r2SCAN with spin–orbit coupling gives BaGa2Sb2 in Pnma, No. 62 a VB spin splitting of 0.00 meV, a k-linear spin-splitting coefficient of the valence band of 0.00 eV Å, a spin splitting of the conduction band of 0.00 meV and a spin-splitting coefficient α_CB of 0.00 eV Å.